Simulation summary

harmonic transition-state theory on r²SCAN+rVV10//rev-vdW-DF2 run on step from cyclo[C(C(C)(CH₂))CHCHCCHCH]* and O* (initial state) to cyclo[C(C(C)(CH))CHCHCCHCH]* and OH* (final state) on the Ru(10-11) facet (remark: the same calculation in rev-vdW-DF2 missed its lab check on barriers) finished: log10 of the forward rate constant in s⁻¹ (200 °C, per site at unit coverages) = -3.7, log10 of the forward rate constant in s⁻¹ (300 °C, per site at unit coverages) = -0.7, log10 of the forward rate constant in s⁻¹ (400 °C, per site at unit coverages) = 1.5, log10 of the backward rate constant in s⁻¹ (300 °C, per site at unit coverages) = 3.1
harmonic transition-state theory on RPBE//rev-vdW-DF2 run on elementary step MoBr₄* + B* → MoBr₃* + BBr* on Mo(110) (remark: only an estimate, as no saddle converged; a reactant or product has no intact minimum; further bonds break past the saddle) finished: log10 of the forward rate constant in s⁻¹ (200 °C, per site at unit coverages) = 3.2, log10 of the forward rate constant in s⁻¹ (300 °C, per site at unit coverages) = 4.8, log10 of the forward rate constant in s⁻¹ (400 °C, per site at unit coverages) = 6.0